DFT results

clean tungsten (110) surface, reaction WF6 → WF5* + F* at a full inhibitor layer of aniline (bound by aniline → C6H6N* + ½ H2; 2.7 per nm²), supercell area of 1.48 nm²
functional: rev-vdW-DF2//r2SCAN+rVV10
remark: not checked against measurements; the inhibitors move aside, over an unknown barrier
reaction energy to the adsorbed products, relative to the separated reactants: -0.69 eV

clean tantalum (110) surface, reaction MoF6 → MoF4* + F* + F*, supercell area of 1.23 nm²
functional: optB88-vdW//r2SCAN+rVV10
remark: not checked against measurements; a structure isn't fully relaxed; its electronic state is in doubt; other bonds change too
energy change from isolated reactants to adsorbed products, surface annealed: -7.26 eV

bare TiN(100), reaction Cu(dmap)2 → C10H23CuN2O2* + H* (by C-H scission, with the H going to the surface's N; Cu(dmap)2 = bis(1-dimethylamino-2-propoxo)copper), 1.78 nm² cell
functional: rev-vdW-DF2//r2SCAN+rVV10
remark: not checked against measurements
reaction energy to the adsorbed products, relative to the separated reactants: -2.67 eV

amorphous MoO₃ with 4.1 × 10¹⁴ OH/cm² (model of Mo native oxide), reaction C4H10O3P* + H2O → BuPO3H2 + OH* at a full inhibitor layer of butylphosphonic acid (bound by BuPO3H2 + OH* → PC4H10O3* + H2O; 3.4 per nm²), supercell area of 1.46 nm²
functional: HSE06-D3(BJ)//r2SCAN+rVV10
remark: r2SCAN+rVV10 missed its lab check on layers' densities and losses; one patch of a glass that a learned potential made
reaction energy from the separated reactants to the separated products: 1.27 eV

clean copper (111) surface, reaction [C6H6N]* + HfCp(OMe)3 → OMe* + [C6H6N]Hf(C5H5)(OMe)2 (HfCp(OMe)3 = (cyclopentadienyl)trimethoxohafnium) at a full inhibitor layer of aniline (bound by aniline → C6H6N* + ½ H2; 5.4 per nm²), supercell area of 1.48 nm²
functional: optB88-vdW//r2SCAN+rVV10
remark: not checked against measurements; a surface atom is drawn up, over an unknown barrier
reaction energy from the separated reactants to the separated products: 1.69 eV

monoclinic HfO₂(001) (aminated, bridging NH₂: 3.8 nm⁻², bridging OH: 3.8 nm⁻²), reaction Ru(EtCp)2 → Ru(EtCp)* + EtCp* (Ru(EtCp)2 = bis(ethylcyclopentadienyl)ruthenium), supercell area of 1.06 nm²
functional: HSE06-D3(BJ)//r2SCAN+rVV10
remark: not checked against measurements; the slab has a lower form
energy change from isolated reactants to adsorbed products, surface annealed: 1.74 eV

clean ruthenium (0001) surface, reaction Ru(tmm)(CO)3 → Ru(tmm)(CO)3* (between the inhibitors; Ru(tmm)(CO)3 = tricarbonyl(trimethylenemethane)ruthenium) at a full inhibitor layer of (dimethylamino)dimethyl(octyl)silane (bound by SiMe2(nOct)(NMe2) → SiC12H28N* + ½ H2; 1.9 per nm²), supercell area of 1.57 nm²
functional: r2SCAN+rVV10
remark: not checked against measurements
reaction energy to the adsorbed products, relative to the separated reactants: -2.93 eV

hydroxylated rutile SnO2(110), with 4.7 terminal OH and 4.7 bridging OH per nm², reaction O-H* + HfCl4 → O-HfCl3* + HCl at a full inhibitor layer of (dimethylamino)trimethylsilane (bound by SiMe3(NMe2) + H* → SiC3H9* + C2H7N; 2.3 per nm²), less one molecule per cell,, 1.29 nm² cell
functional: r2SCAN+rVV10
remark: not checked against measurements; sensitive to the slab's thickness
reaction energy to the adsorbed products, relative to the separated reactants: -1.18 eV
reaction energy from the separated reactants to the separated products: -0.93 eV